First-principles data

zinc monoantimonide (ZnSb) (P21/c) | r²SCAN+rVV10 | conduction-band effective mass: 0.11 mₑ; vs experimental value: ZnSb (Pbca): electron mass = 0.15 m_e (density-of-states)
sodium vanadium oxyphosphate (NaVO(PO4)) (P21/c) | r²SCAN+U | conduction-band effective mass: 2.90 mₑ
K2GeOS2 (C2/m) | r²SCAN+rVV10 | conduction-band effective mass: 0.46 mₑ
Cs2RbSeF (P4/mmm) | r²SCAN+rVV10 | conduction-band effective mass: 0.33 mₑ
monoclinic Y2MoO6 | r²SCAN | conduction-band effective mass: 12.00 mₑ
C3H8N4O2S (P21/c) | r²SCAN+rVV10 | conduction-band effective mass: 7.30 mₑ
C14H10O2 (P-1) | r²SCAN+rVV10 | conduction-band effective mass: 15.00 mₑ
BaZnOTe (P63mc) | r²SCAN+rVV10 | conduction-band effective mass: 0.20 mₑ
thallium tetrafluoroaluminate (TlAlF4) (P4/mmm) | r²SCAN | conduction-band effective mass: 0.56 mₑ
Fr2RbH3 (I4/mmm) | r²SCAN+rVV10 | conduction-band effective mass: 0.45 mₑ
RaV2(P2O7)2 (P-1) | r²SCAN+U | conduction-band effective mass: 16.00 mₑ
ZnBeSi2O6 (Ibam) | r²SCAN | conduction-band effective mass: 0.53 mₑ